Simulation summary

Rh₇Cr₃ (C2/m)
functional: SevenNet-0 (machine-learned potential)
remark: not the ground state
ΔH_f: -0.14 eV atom⁻¹